Calculated properties

orthorhombic BeBrCl in Pbam, no. 55 (-1% axial strain in the [001] direction) was studied in MACE-MPA-0+D3(BJ) (machine-learned potential), where its energy relative to the unstrained cell equals 0.388 meV/atom and its uniaxial stress, positive in tension equals -0.488 GPa.

monoclinic HfZrS2Se2 in Cm, no. 8 (+1.5% axial strain in the [001] direction) was studied in PBE+D3(BJ), where its calculated band gap equals 0.45 eV.

Sn2Si3 in C2/m (+3.6% shear strain between [001] and [010]) was studied in r2SCAN, where its mean distance to the nearest neighbour equals 2.448 Å, its shortest distance from Sn to its first shell of neighbours equals 2.561 Å and its longest distance from Sn to its first shell of neighbours equals 2.798 Å.

trigonal InAl3N4 in P3m1, no. 156 was studied in PBEsol, where its lattice constant a equals 3.207 Å, its lattice constant c equals 10.46 Å, its density equals 4.487 g/cm³, its mean distance to the nearest neighbour equals 1.914 Å, its shortest distance from In to its first shell of neighbours equals 2.067 Å and its longest distance from In to its first shell of neighbours equals 2.186 Å.

Within MACE-MPA-0 (machine-learned potential), rhombohedral GaAlO3 in R3, no. 146 is found to have an energy relative to the R32 order of 1.155 meV/atom.

monoclinic AuCu2SbO4 in P2/m, no. 10 was studied in PBEsol (remark: doubtful), where its formation energy equals -0.53 eV per atom.

Within PBE, tetragonal HgSiN2 in I-42d, no. 122 (at 2.5 gigapascals) is found to have a calculated band gap of 0.68 eV.

Within PBE, orthorhombic HfSn3O8 in Cmmm, no. 65 (-1% equibiaxial strain in (001)) is found to have a lowest optical phonon at the zone centre (negative if imaginary) of 94.84 cm⁻¹, a mean electronic relative permittivity of 4.570 and a long-wavelength refractive index (mean over directions) of 2.138.

B20 manganese monosilicide in P213, no. 198 (+2% axial strain in the [110] direction) was studied in AM05, where its magnetic moment equals 0.46 μB per atom. Experiment gives unstrained MnSi (P213) a saturation moment per atom of 0.2 μB (magnetization measurement).

Within PET-OMat-S (machine-learned potential), trigonal InGaAl4N6 in P3m1, no. 156 (+1.5% equibiaxial strain in (0001)) is found to have a volume of 11.9 Å³ per atom.

Within PBEsol, orthorhombic potassium metatitanate in Immm, no. 71 is found to have an elastic Debye temperature of 520.5 K.

Within HSE06, cubic Na4Br3Cl in Pm-3m, no. 221 (at 0.5 gigapascals) is found to have a calculated band gap of 5.58 eV.